First-principles data

BaMn2Bi2 in I4/mmm, (103) surface, ending in Mn over Bi, from the bulk band edges | r2SCAN+rVV10 | electron affinity 3.39 eV
triclinic K2PdS8O26(0 0 1) surface in P-1, terminated by O over O and K, from the bulk band edges | HSE | electron affinity 4.24 eV
chalcopyrite Ga0.5Al0.5P(1 1 0) surface, terminated by GaAlP2 over GaAlP2, from the bulk band edges | HSE | electron affinity 3.71 eV
Zn4Se3S in P-43m, (110) surface, ending in Zn2Se2 over Zn2SeS, from the bulk band edges | HSE | electron affinity 3.84 eV
tetragonal Ba8Sb4H2O(1 0 1) surface in I4/mmm, terminated by BaO over Ba, from the bulk band edges | HSE | electron affinity 1.32 eV
tetragonal BaMg2Sb2(1 0 3) surface in I4/mmm, terminated by Mg over Sb, from the bulk band edges | HSE | electron affinity 3.00 eV
monoclinic LaCrO4(0 1 1) surface in P21/c, terminated by O over O and LaCr, from the bulk band edges | r2SCAN+U | electron affinity 4.83 eV
orthorhombic Ba3SiI2(1 1 1) surface in Fddd, terminated by Ba over I, from the bulk band edges | HSE | electron affinity 2.00 eV
orthorhombic KCuAlF6(0 0 1) surface in Pnma, terminated by 2 F over F, from the bulk band edges | r²SCAN | electron affinity 6.13 eV
Y4Si2O7S3 in I41/amd, (101) surface, ending in half a plane of S over Si, from the bulk band edges | r²SCAN | electron affinity 2.78 eV
triclinic Y2SiO4(CO3) in P-1, (1 0 0) face, terminated by O over 2 O, from the bulk band edges | r²SCAN | electron affinity 1.98 eV
rhombohedral CaIn2HfO6(10-14) surface in R3, terminated by O over 2 O, from the bulk band edges | HSE | electron affinity 3.63 eV
skutterudite Rh2Ge3Se3(11-20) surface, terminated by Ge over Ge2Se2, from the bulk band edges | HSE | electron affinity 3.79 eV
orthorhombic LiLa2HO3(0 1 1) surface in Immm, terminated by a half layer of LiH over O, from the bulk band edges | HSE | electron affinity 2.21 eV
orthorhombic GaBr2(1 0 1) surface in Pnna, terminated by Ga over Br, from the bulk band edges | r2SCAN+rVV10 | electron affinity 3.34 eV
Ca3CrN3 in Cmcm, (110) surface, ending in Ca over N and Ca, from the bulk band edges | r²SCAN | electron affinity 2.73 eV
tetragonal Cs2PtCl4(1 1 1) surface in P4/mmm, terminated by Cl over Cs2PtCl2, from the bulk band edges | HSE | electron affinity 2.98 eV
trigonal Ge2Sb2Se5(01-13) surface in P-3m1, terminated by GeSbSe2 over Se, from the bulk band edges | HSE | electron affinity 4.01 eV
AgHg2BSe4 in I-4, (102) surface, ending in Se over AgHg2BSe2, from the bulk band edges | r2SCAN+rVV10 | electron affinity 5.33 eV
cubic Li3NbO4(3 1 0) surface in I-43m, terminated by LiO (out of Li3NbO4) over a half layer of Li4O4, Li2NbO3 (out of Li3NbO4) and Li2NbO3, from the bulk band edges | r²SCAN | electron affinity 2.08 eV
monoclinic Mg2CdTe3(0 1 0) surface in Cc, terminated by MgCdTe2 over Mg2Te2, from the bulk band edges | r2SCAN+rVV10 | electron affinity 3.61 eV
stannite Cu2HgGeS4(1 0 1) surface in I-42m, terminated by a half layer of Hg over S, from the bulk band edges | r²SCAN | electron affinity 4.68 eV
monoclinic HfGe2F8(2 0 1) surface in C2/m, terminated by Ge over 2 F and F, from the bulk band edges | r2SCAN+rVV10 | electron affinity 2.17 eV
triclinic Ge7Si25(1 1 0) surface in P1, terminated by Ge4Si4 over Ge2Si6, from the bulk band edges | HSE | electron affinity 4.00 eV